Computed values

CaMg3Te4 (Pm-3m) / B1WC (remark: doubtful: it includes the strain energy of another functional's geometry) / enthalpy of mixing ΔH_mix from the Fm-3m end members CaTe and MgTe 42.00 meV per atom
CaMgTe2 (P4/mmm) / DFT (LDA) (remark: doubtful: it includes the strain energy of another functional's geometry) / enthalpy of mixing ΔH_mix from the Fm-3m end members CaTe and MgTe 44.29 meV per atom